DFT results

r²SCAN gives indium on the magnesium site (In_Mg) (site 2 of 2) in SrMg2Pt (space group R3m) (6.25% In-doped) a unit-cell parameter a of 4.644 Å, a c lattice constant of 16.93 Å, an average bond length at the dopant site (6 nearest neighbors) of 2.867 Å and a relative change in volume per atom of 0.056 %.

r2SCAN+rVV10 predicts that strontium on the calcium site (Sr_Ca) in CaNi3Si2 (space group P6/mmm) (1 out of 6) has a substitutional energy of 0.66 eV.

r2SCAN+D3(BJ) gives a neutral vacancy on the germanium sublattice (V_Ge) in SrMoGeO5 (space group C2/c) (32-atom simulation cell) (remark: doubtful: the moment doesn't fit the electron count, so bands are partly filled on this k-mesh) a M_tot per cell of 1.333 Bohr magnetons and a largest local spin magnetic moment μ_spin of 0.339 Bohr magnetons.

HSE06 predicts that Ba3CaS4 (space group Cmmm) has a bulk modulus of 47 GPa.

r²SCAN gives a ZrTiSn(10-10) slab (space group P-62m) (thickness t = 19.3 Å) a DOS within ~0.2 eV of EF of 0.853 states/eV per atom.

HSEsol gives nickel on the silicon site (Ni_Si) in ZnSiO3 ilmenite (1 out of 14) a computed ε(lowest unoccupied) − ε(highest occupied) of 3.412 eV.

rVV10 gives tin on the arsenic site (Sn_As) in As2S5 (space group C2/c) (1 out of 8) a M_tot per cell of 1 Bohr magnetons and a largest local spin magnetic moment μ_spin of 0.199 Bohr magnetons.

r²SCAN predicts that Cd substituting for Cr (8-fold site) in Cr4VTe8 (space group P-3m1) (1 in 8) has a DOS within ~0.4 eV of EF of 0.445 states/eV per atom, a spin polarisation near the Fermi level of 54.41 %, a M_tot per cell of 23.78 Bohr magnetons and a largest local spin magnetic moment μ_spin of 3.382 Bohr magnetons.

LDA gives a PdCrO4(110) slab (space group I41md) (thickness t = 4.5 Å) a largest local spin magnetic moment μ_spin of 0.000 Bohr magnetons.

r²SCAN gives SrFeO6I (space group P312) (remark: not the ground state) a unit-cell parameter a of 5.202 Å and a c lattice constant of 5.349 Å.

HSE06 gives NiRu3Co4Si3Ge (space group Pm) a cell volume per atom of 11.4 Å3/atom.

HSE06+D3(BJ) predicts that chlorine on the selenium site (Cl_Se) (site 1 of 3) in Hf2Ti2S5Se3 (space group Pm) (1 out of 6) has a computed ε(lowest unoccupied) − ε(highest occupied) of 0.000 eV.